{"compound": "PdNiGe2", "space_group": "P21/c", "system": "+1.5% biaxial strain in the (001) plane", "method": "PBE", "density of states N(E) averaged over approximately EF ± 0.4 eV [states/eV per atom]": 0.352, "strain energy per atom [meV per atom]": 3.166, "average in-plane normal stress (+ tensile, − compressive) [GPa]": 2.107}
{"compound": "Ba₃Mn₂WO₉", "space_group": "P6₃/mmc, hexagonal", "method": "PBE+U", "magnetic moment [μB/atom]": 0.53}